monoclinic W₇Mo (space group C2/m), +1.6% uniaxial strain along [010] by SevenNet-l3i5 (machine-learned potential) → total energy per atom referenced to zero strain 2.982 meV atom⁻¹, uniaxial stress (tension positive) 3.682 GPa
K4ZnCSe (space group R3m), -3% biaxial strain in the (0001) plane by GGA-PBE → total energy per atom referenced to zero strain 7.147 meV atom⁻¹, average of the two in-plane principal stresses (tension taken as positive) -1.263 GPa
Ge3Si13 (space group Cm), +2% uniaxial strain along [100], other dimensions held by Tersoff (force field) → total energy per atom referenced to zero strain 4.622 meV atom⁻¹, uniaxial stress (tension positive) 3.564 GPa
rhombohedral Li₂GeWO₆ (space group R3̄), +3.6% biaxial strain in the (10-10) plane by GGA-PBE → total energy per atom referenced to zero strain 25.39 meV atom⁻¹, average of the two in-plane principal stresses (tension taken as positive) 11.52 GPa
In5AlN6 (space group Cm), +2.25% uniaxial strain along [100] by GFN1-xTB (tight binding) → total energy per atom referenced to zero strain 2.193 meV atom⁻¹, uniaxial stress (tension positive) 1.917 GPa
In4Al4As7Sb (space group Pm), -1% biaxial strain in the (001) plane by MACE-MPA-0 (machine-learned potential) → total energy per atom referenced to zero strain 1.085 meV atom⁻¹, average of the two in-plane principal stresses (tension taken as positive) -0.652 GPa
monoclinic Sc₂InAlN₄ (space group P2/m), +0.75% uniaxial strain along [001] by MACE-MPA-0 (machine-learned potential) → total energy per atom referenced to zero strain 0.638 meV atom⁻¹, uniaxial stress (tension positive) 2.456 GPa
B4 magnesium oxide, +1% biaxial strain in the (11-20) plane by rigid-ion Morse (force field) → total energy per atom referenced to zero strain 0.835 meV atom⁻¹, average of the two in-plane principal stresses (tension taken as positive) 1.154 GPa
MoWS4, sheet, +1.5% biaxial strain in its plane by GFN1-xTB (tight binding) → total energy per atom referenced to zero strain 5.090 meV atom⁻¹, mean normal membrane stress (tension positive) 1.740 N/m
tetragonal TaNbCo₆ (space group P4/mmm), +1.8% shear strain between [110] and [001] by SevenNet-0 (machine-learned potential) → total energy per atom referenced to zero strain 0.998 meV atom⁻¹, shearing stress (τ) 1.464 GPa
Zn2SeTe (space group P2), +1.2% biaxial strain in the (100) plane by Stillinger-Weber (force field) (remark: doubtful: it relaxed to a cell whose proportions differ from the given one's by over 8%) → total energy per atom referenced to zero strain 2.644 meV atom⁻¹, average of the two in-plane principal stresses (tension taken as positive) 1.432 GPa
TiTaC (space group Imma), +0.75% biaxial strain in the (001) plane by PET-OMAD-S (machine-learned potential) → total energy per atom referenced to zero strain 0.261 meV atom⁻¹, average of the two in-plane principal stresses (tension taken as positive) 0.211 GPa
K2Na3Ag3Se4 (space group Cm), -2% biaxial strain in the (001) plane by GGA-PBE → total energy per atom referenced to zero strain 3.594 meV atom⁻¹, average of the two in-plane principal stresses (tension taken as positive) -0.963 GPa
monoclinic Ba₃Cd₂Sb₄ (space group C2/m), +2% uniaxial strain along [010], other dimensions held by PET-OMat-S (machine-learned potential) → total energy per atom referenced to zero strain 2.335 meV atom⁻¹, uniaxial stress (tension positive) 1.026 GPa
tetragonal CaCoO₂ (space group P4/mmm), -2% uniaxial strain along [100] by PET-OMat-S (machine-learned potential) → total energy per atom referenced to zero strain 1.409 meV atom⁻¹, uniaxial stress (tension positive) -2.029 GPa
Ga3AlO6 (space group R3), +1% biaxial strain in the (0001) plane by MACE-MPA-0 (machine-learned potential) → total energy per atom referenced to zero strain 2.724 meV atom⁻¹, average of the two in-plane principal stresses (tension taken as positive) 4.456 GPa
HfPtS4 (space group P2/m), -1.5% biaxial strain in the (100) plane by rVV10 → total energy per atom referenced to zero strain 4.520 meV atom⁻¹, average of the two in-plane principal stresses (tension taken as positive) -2.209 GPa
trigonal zinc silicon nitride (ZnSiN₂) (space group P3m1), +0.5% uniaxial strain along [0001] by WC → total energy per atom referenced to zero strain 0.244 meV atom⁻¹, uniaxial stress (tension positive) 1.787 GPa
hexagonal BaPt₅ (space group P6/mmm), -0.75% biaxial strain in the (0001) plane by SevenNet-0 (machine-learned potential) → total energy per atom referenced to zero strain 1.232 meV atom⁻¹, average of the two in-plane principal stresses (tension taken as positive) -1.345 GPa
beta-quartz silica, -3% biaxial strain in the (0001) plane by non-SCC DFTB (tight binding) → total energy per atom referenced to zero strain 10.06 meV atom⁻¹, average of the two in-plane principal stresses (tension taken as positive) -4.098 GPa
trigonal TiMo₃N₄ (space group P3̄m1), +2% biaxial strain in the (0001) plane by SevenNet-l3i5 (machine-learned potential) → total energy per atom referenced to zero strain 11.60 meV atom⁻¹, average of the two in-plane principal stresses (tension taken as positive) 9.205 GPa
CoAl3 (space group Pm-3m), +1.2% uniaxial strain along [111] by EAM (force field) → total energy per atom referenced to zero strain 0.795 meV atom⁻¹, uniaxial stress (tension positive) 1.460 GPa
hexagonal WMo₇N₈ (space group P6̄m2), +1.6% biaxial strain in the (0001) plane by PET-OMat-S (machine-learned potential) → total energy per atom referenced to zero strain 10.94 meV atom⁻¹, average of the two in-plane principal stresses (tension taken as positive) 10.51 GPa
hexagonal Mo₃TlTe₃ (space group P6₃/m), -1.5% biaxial strain in the (10-10) plane, other dimensions held by GGA-PBEsol → total energy per atom referenced to zero strain 5.856 meV atom⁻¹, average of the two in-plane principal stresses (tension taken as positive) -2.468 GPa
monoclinic Si₃GeSn₂ (space group Cm), -0.75% uniaxial strain along [001] by GGA-PBEsol → total energy per atom referenced to zero strain 0.483 meV atom⁻¹, uniaxial stress (tension positive) -0.798 GPa
monoclinic Ti₂ZrMoC₄ (space group C2/m), +2.25% biaxial strain in the (001) plane by PET-OMat-S (machine-learned potential) → total energy per atom referenced to zero strain 17.63 meV atom⁻¹, average of the two in-plane principal stresses (tension taken as positive) 11.08 GPa
NaYbS2 (space group R-3m), +2% uniaxial strain along [0001] by r²SCAN (remark: 4f levels left out) → total energy per atom referenced to zero strain 1.827 meV atom⁻¹, uniaxial stress (tension positive) 1.360 GPa
monoclinic PtAg₂Cu₃ (space group Cm), +3% shear strain between [001] and [010] by EAM (force field) → total energy per atom referenced to zero strain 1.876 meV atom⁻¹, shearing stress (τ) 1.406 GPa
In3GaSb4 (space group R3m), +2.25% uniaxial strain along [0001], other dimensions held by GGA-PBE → total energy per atom referenced to zero strain 3.810 meV atom⁻¹, uniaxial stress (tension positive) 1.574 GPa
wurtzite cadmium telluride (space group P6₃mc), -1% uniaxial strain along [0001] by bond-order (force field) → total energy per atom referenced to zero strain 0.547 meV atom⁻¹, uniaxial stress (tension positive) -0.511 GPa
clinoenstatite (magnesium metasilicate), +1.12% shear strain between [010] and [001] by rigid-ion Morse (force field) → total energy per atom referenced to zero strain 0.289 meV atom⁻¹, shearing stress (τ) 0.768 GPa
cubic dipotassium sodium hexafluoroaluminate (K₂NaAlF₆) (space group Fm3̄m), +3% biaxial strain in the (110) plane, other dimensions held by GGA-PBEsol → total energy per atom referenced to zero strain 6.368 meV atom⁻¹, average of the two in-plane principal stresses (tension taken as positive) 2.927 GPa